Computed values

According to DFT (r2SCAN), Pd on Si's site at the perfect screw dislocation in Si (space group Fd-3m) (Burgers vector 1/2⟨110⟩, line along ⟨110⟩, core structure: glide set, reconstructed with a double period, one defect per 15.4 Å of line) has a distance from Pd to its nearest atom (in the bulk, charge 0) of 2.34 Å, a Löwdin charge of Pd (in the bulk, charge 0) of 0.38 e and a relaxation volume (in the bulk, charge 0) of -2.1 Å³.